Simulation summary

| compound | space group | system | theory | remark | result |
|---|---|---|---|---|---|
| reaction Ni(acac)2* → Ni(CH3C(O)CHC(CH2)O)(acac)* + H* on Ni/Si-terminated NiSi(111) precovered with 3.9 I per nm² | - | 1.54 nm² cell, acac: acetylacetonate | optB88-vdW//rev-vdW-DF2 | the same calculation in rev-vdW-DF2 missed its lab check on clean surfaces' barriers; it binds differently on the clean surface | energy of the transition state less that on the clean surface, both relative to the gas 1.35 eV |
| Sc_Cu defect 3.5 Å beneath the Al-terminated (001) surface of θ-CuAl2 | - | Sc relaxes off the site | rev-vdW-DF2 | this method missed its lab check on pure metals; in this small cell a structure with slid planes lies lower | substitution energy (Sc taken from solid Sc, Cu returned to solid Cu) 1.30 eV |
| non-crystalline Ga-Zn oxide of metal composition Ga:Zn = 2:1 | - | Ga atom (neighbours O at 1.84, 1.90 and 1.91 Å; H at 1.62 Å; nearest metal Ga at 2.86 Å; 1.62 Å from the defect) at an O vacancy holding one H (charge 0; as H on metal; the missing O was bonded to 2 Ga and 1 Zn; nearest metals Ga at 1.7 Å, Ga at 1.9 Å, Zn at 2.0 Å, Zn at 3.1 Å and Ga at 3.3 Å) | LAK on r²SCAN geometries | not checked against measurements; a learned potential made the glass; it may ionize in a larger cell; the isotropic part lacks core polarization; this form is never the stable one in HSE06 | isotropic ⁶⁹Ga hyperfine coupling -130 MHz; principal ⁶⁹Ga hyperfine value (smallest in size) -111 MHz; principal ⁶⁹Ga hyperfine value (middle in size) -139 MHz; principal ⁶⁹Ga hyperfine value (largest in size) -140 MHz |
| Pd | Fm-3m | interstitial F, most stable site, F next to 4 Pd | r2SCAN meta-GGA | run without spin, though r2SCAN would give the crystal moments; rough, from a coarse k-mesh | relaxation volume 16.8 Å³ |